TPSS predicts that L11 CuPt has a cell volume per atom of 14 Å³ per atom.
r2SCAN+SOC gives AgBa2Si [R3m] a cell volume per atom of 41 Å³ per atom.